compound, space group, system, functional, remark, result
HfTiRh6, P4/mmm, -, GGA-PBEsol, -, lowest q = 0 optical phonon frequency ν_opt (minus sign if imaginary) 117.2 cm^-1; ab-plane electron-phonon resistivity at 300 K 13.63 uOhm cm; phonon-induced electrical resistivity in the c direction at 300 K 13.38 uOhm cm; electron-phonon coupling constant λ 0.393; electron mean free path (EMFP) at 300 K 6.748 nm
Y4Se3STe2, C2, -, r2SCAN+SOC, -, enthalpy of formation -2.07 eV/atom
LaNiBi, P63/mmc, on the lattice of LaNiSb, LDA, -, calculated band gap 0.00 eV
Zn2ScMg, Fm-3m, -, rSCAN, -, DOS within ~0.2 eV of EF 0.336 states/eV per atom; avg. Fermi velocity vF 7.589 10⁵ m/s
PtTiS3Se, P3m1, -, HISS+SOC, -, calculated band gap 0.76 eV
AlAuTa2, I4/mmm, -, r²SCAN, -, "DOS within ~0.2 eV of EF 0.536 states/eV per atom; avg. Fermi velocity vF 4.706 10⁵ m/s; polarization-averaged intraband plasma energy 5.469 eV; bare in-plane plasma frequency ωp,ab 6.121 eV; ρ × λ (directional average) 11.51 10⁻¹⁶ Ω m²; (ρλ)_ab 9.560 10⁻¹⁶ Ω m²"
Cu3Mg3S4Te2, P3m1, at 4 GPa, LDA, -, calculated band gap 0.00 eV
B2NSb, R3m, -, PET-OMAD-S (machine-learned potential), without LO-TO splitting, highest phonon wavenumber at q = 0 (without LO–TO splitting) 1087 cm^-1